| Compound | System | Method | Remark | Result |
|---|---|---|---|---|
| bond-breaking attack by aqueous HF2⁻, with NH4⁺ present, on the Si–O bond of the low-k SiOCH model cluster Si(CH3)(OH)2–OSi(OH)3 | associative mechanism, 3 additional explicit waters, preformed etchant complex at 1 mol/L | ωB97M-V/SMD//B3LYP-D4 | this method missed its lab check | electronic energy of adduct INT3 minus the sum of the electronic energies of the isolated reactants -38.9 kJ/mol; electronic energy of TS4 (Si–O bond cleavage) relative to the separated reactants -37.8 kJ/mol; relative electronic energy of the product complex (separated reactants set to zero) -65.4 kJ/mol |
| aqueous cleavage of the Si-O bond of Si-OH at a corner of the cage Si4O6, whose other corners bear H (a cluster model of SiO2) by acid hydrolysis with H3O⁺ | 3 additional explicit water molecules, 1 M etchant, associative mechanism | ωB97M-V/SMD//B3LYP-D4 | this method missed its lab check; probably too high, as the hydronium must stay beside the bond | electronic energy of adduct INT3 minus the sum of the electronic energies of the isolated reactants -9.5 kJ/mol; electronic energy of TS4 (Si–O bond cleavage) relative to the separated reactants -3.7 kJ/mol; relative electronic energy of the product complex (separated reactants set to zero) -33.4 kJ/mol |
| F⁻-mediated splitting of SiF3-OSi(OH)3 (SiO2 model cluster) at its Si–O bond under aqueous conditions | 4 additional explicit water molecules, 1 M etchant, associative mechanism | ωB97M-V/SMD//B3LYP-D4 | this method missed its lab check | electronic energy of adduct INT3 minus the sum of the electronic energies of the isolated reactants -94.9 kJ/mol; ΔEel(TS4, H transfer) vs. separated reactants -92.5 kJ/mol; ΔEel for separated reactants → Int4 (adduct) -104.6 kJ/mol; electronic energy of the 5th TS (Si-O bond breaks) minus the sum of the electronic energies of the isolated reactants -95.1 kJ/mol; relative electronic energy of the product complex (separated reactants set to zero) -114.7 kJ/mol |